Computed values

crystal & space group & system & theory & remark & result & expt. \\
\hline
Sr2VN3 & C2/c, #15 & - & r2SCAN + spin-orbit coupling & - & undoped electrical conductivity over relaxation time at 900 K 8.5e-05 ×10¹⁸ per Ω m s & - \\
Y3BiO6 & Cmc21 & - & r2SCAN & - & directionally averaged high-frequency permittivity 4.76 & - \\
YNbO4 (yttrium niobate) & C2/m, #12 & - & r2SCAN & has imaginary modes & largest imaginary phonon frequency -50 cm^-1; maximum phonon wavenumber 961 cm^-1; highest zone-centre LO frequency 961 cm^-1 & - \\
DySI & Pmmn, #59 & at 300 K & r2SCAN+rVV10 & - & lattice component of thermal conductivity (κ_l) 2.2 W/m-K; lattice thermal conductivity κ_pure of isotopically pure material 2.3 W/m-K; lattice thermal conductivity of a polycrystal with 100 nm grains 1.8 W/m-K; thermal diffusivity α (lattice only) 1.9 mm²/s; C_V/V 1.16 MJ/(m³ K); heat-capacity-weighted phonon–phonon linewidth in per cent of frequency 1.9 & - \\
Mg2TeO5 & C2/c, #15 & at 600 K & r2SCAN & - & median free path of the heat carriers 19 nm; median speed of heat-carrying phonons 3.6 km/s; median lifetime of heat-carrying phonons 3.8 ps & - \\
α-HoSF & - & at 300 K & r2SCAN & - & cutoff frequency for 50% of the phonon heat transport in 100 nm grains 84 cm^-1; cutoff frequency for 90% of the phonon heat transport in 100 nm grains 254 cm^-1 & - \\
Mg2Nb2O7 & C2/m, #12 & - & r2SCAN & has imaginary modes & largest imaginary phonon frequency -48 cm^-1; maximum phonon wavenumber 1010 cm^-1; highest zone-centre LO frequency 1010 cm^-1 & - \\
LiCo(SO4)F (lithium cobalt fluorosulfate) & P-1, #2 & - & r2SCAN+U & - & maximum phonon wavenumber 1237 cm^-1; highest zone-centre LO frequency 1237 cm^-1; first moment of the normalized phonon density of states 453 cm^-1; Debye characteristic temperature from the first moment of the phonon spectrum 870 K; max. phononic bandgap width 333 cm^-1; zero-point energy (ZPE) 84.3 meV per atom & - \\
SrAgScSe3 & P2_1/m, #11 & free holes & r2SCAN + spin-orbit coupling & The undoped crystal's own electrons and holes change the coefficient by 10 μV/K or more up to 10¹⁸ per cm³ at 900 K, and the second set's often at heavier doping and lower temperature too. Those values hang on the gap, and on giving electrons and holes the same relaxation time. r2SCAN usually makes a gap too narrow. HSE06 gives these bands a gap of 1.40 eV & Seebeck coefficient at 300 K and a carrier concentration of 1e+18 cm⁻³ 473 μV/K; Seebeck coefficient at 300 K and a carrier concentration of 1e+19 cm⁻³ 280 μV/K; Seebeck coefficient at 300 K and a carrier concentration of 1e+20 cm⁻³ 118 μV/K; Seebeck coefficient at 300 K and a carrier concentration of 1e+21 cm⁻³ 17 μV/K & - \\
CaLa4Si3O13 & P6_3, #173 & - & HSE06 & - & high-frequency relative permittivity 3.37; index of refraction 1.84; optical birefringence 0.021; reflectance in the transparent region below the gap 0.087; electronic polarizability 30.4 Å³ per formula unit & CaLa4Si3O13 (P63/m): refractive index 1.857 (single crystal, in the basal plane, Nd-doped laser crystal) \\
Cu2MgIn2S5 & Cm, #8 & CB electrons & HSE06 + spin-orbit coupling & - & Seebeck coefficient at 300 K and a carrier concentration of 1e+18 cm⁻³ -281 μV/K; Seebeck coefficient at 300 K and a carrier concentration of 1e+19 cm⁻³ -112 μV/K; Seebeck coefficient at 300 K and a carrier concentration of 1e+20 cm⁻³ -31 μV/K & - \\
Ba4MnRuO8 & Cmmm & - & r2SCAN+U & - & formation energy relative to the convex hull 0.0 meV per atom; density ρ 6.40 g cm⁻³ & - \\